Computed values

Hg4Mg3Se2Te5 (R3m) was studied in r²SCAN, where its E_form equals -0.6 eV atom⁻¹. Within r²SCAN0, CsO2Cl (Cmcm) is found to have a calculated minimum direct band gap of 5.539 eV. BaMn2Al2 (I4/mmm) was studied in HSE12, where its calculated band-gap energy equals 0.0 eV. LiHfPtGa (F-43m) was studied in GGA-PBEsol, where its calculated band-gap energy equals 1.5 eV.